First-principles data

monoclinic Ca2ZnO3 (P21/m); rigid-ion Morse (force field) (remark: without LO-TO splitting); ω_max(Γ) 629 cm^-1